First-principles data

Calculations on Heusler Cu2HfAl in Fm-3m with DFT-r2SCAN (remark: not checked against measurements) yield a square of the Drude plasma energy, (ħω_p)² of 34.0 eV².
With DFT-r2SCAN, we obtain for cubic Laves phase Al₂Y (remark: not checked against measurements) a square of the Drude plasma energy, (ħω_p)² of 13.8 eV².
Calculations on Cd2 Lu1 in P6/mmm, #191 with RPBE (remark: not checked against measurements; the lattice has imaginary phonons at 295 K in one or more functionals) yield an aa component of the squared intraband plasma frequency, (ħω_p,aa)² of 28.2 eV² and a (ħω_p,c)² of 46.5 eV².
With DFT-r2SCAN, we obtain for In1 Ru1 Sc2 in P4/mmm, #123 (remark: not checked against measurements) an aa component of the squared intraband plasma frequency, (ħω_p,aa)² of 13.9 eV² and a (ħω_p,c)² of 28.4 eV².
Calculations on Ni2Ga3 in P-3m1 with DFT-PBEsol (remark: not checked against measurements) yield an aa component of the squared intraband plasma frequency, (ħω_p,aa)² of 34.7 eV² and a (ħω_p,c)² of 21.0 eV².
With DFT-r2SCAN, we obtain for As1 Cu2 in P4/nmm, #129 (remark: not checked against measurements) an aa component of the squared intraband plasma frequency, (ħω_p,aa)² of 45.5 eV² and a (ħω_p,c)² of 28.7 eV².
Calculations on AlB2-type scandium diboride with DFT-r2SCAN (remark: not checked against measurements) yield an aa component of the squared intraband plasma frequency, (ħω_p,aa)² of 32.4 eV² and a (ħω_p,c)² of 28.3 eV².
With RPBE, we obtain for Heusler Cu₂ScAl (remark: not checked against measurements) a square of the Drude plasma energy, (ħω_p)² of 24.5 eV².
With DFT-PBEsol, we obtain for Cu1 Ni1 Sb2 in P3̄m1, #164 (remark: not checked against measurements) an aa component of the squared intraband plasma frequency, (ħω_p,aa)² of 46.0 eV² and a (ħω_p,c)² of 28.2 eV².
With DFT-PBEsol, we obtain for Hf2Si in I4/mcm (remark: not checked against measurements) an aa component of the squared intraband plasma frequency, (ħω_p,aa)² of 7.90 eV² and a (ħω_p,c)² of 23.5 eV².
With r2SCAN+SOC, we obtain for MgAg2Cd in Fm-3m (remark: not checked against measurements) a square of the Drude plasma energy, (ħω_p)² of 75.8 eV².
Calculations on L10 CuAu in P4/mmm with RPBE (remark: not checked against measurements; the lattice has imaginary phonons at 295 K in one or more functionals) yield an aa component of the squared intraband plasma frequency, (ħω_p,aa)² of 70.2 eV² and a (ħω_p,c)² of 64.5 eV².
With RPBE, we obtain for Ti2AlC MAX phase in P63/mmc (remark: not checked against measurements) an aa component of the squared intraband plasma frequency, (ħω_p,aa)² of 18.6 eV² and a (ħω_p,c)² of 4.07 eV².
With RPBE, we obtain for NiAs-type AuSn (remark: not checked against measurements) an aa component of the squared intraband plasma frequency, (ħω_p,aa)² of 53.2 eV² and a (ħω_p,c)² of 42.9 eV².
With r2SCAN+SOC, we obtain for dirhodium phosphide in Fm3̄m, #225 (remark: not checked against measurements) a square of the Drude plasma energy, (ħω_p)² of 46.3 eV².
With r2SCAN+SOC, we obtain for YNi2Ge2 in I4/mmm (remark: not checked against measurements) an aa component of the squared intraband plasma frequency, (ħω_p,aa)² of 19.4 eV² and a (ħω_p,c)² of 31.5 eV².
With DFT-PBEsol, we obtain for CaCu5-type SrCu₅ in P6/mmm, #191 (remark: not checked against measurements) an aa component of the squared intraband plasma frequency, (ħω_p,aa)² of 24.4 eV² and a (ħω_p,c)² of 53.0 eV².
Calculations on fluorite-type CoSi2 in Fm-3m with RPBE (remark: not checked against measurements) yield a square of the Drude plasma energy, (ħω_p)² of 39.0 eV².
Calculations on In1 Li2 Pt1 in F4̄3m, #216 with RPBE (remark: not checked against measurements) yield a square of the Drude plasma energy, (ħω_p)² of 45.6 eV².
With r2SCAN+SOC, we obtain for Heusler LuCu2In in Fm-3m (remark: not checked against measurements) a square of the Drude plasma energy, (ħω_p)² of 28.0 eV².
Calculations on ε-Au₃In (in the setting with a < b) with DFT-PBEsol (remark: not checked against measurements) yield an aa component of the squared intraband plasma frequency, (ħω_p,aa)² of 78.0 eV², a square of the intraband plasma energy along the b axis of 61.0 eV² and a (ħω_p,c)² of 54.3 eV².
With DFT-PBEsol, we obtain for Cu2 Sc1 Si2 in I4/mmm, #139 (remark: not checked against measurements) an aa component of the squared intraband plasma frequency, (ħω_p,aa)² of 21.3 eV² and a (ħω_p,c)² of 16.8 eV².
Calculations on B2 rhodium aluminide in Pm3̄m, #221 with DFT-r2SCAN (remark: not checked against measurements) yield a square of the Drude plasma energy, (ħω_p)² of 24.7 eV².
Calculations on Ca2Pd3Ge in R-3m with r2SCAN+SOC (remark: not checked against measurements) yield an aa component of the squared intraband plasma frequency, (ħω_p,aa)² of 11.8 eV² and a (ħω_p,c)² of 27.3 eV².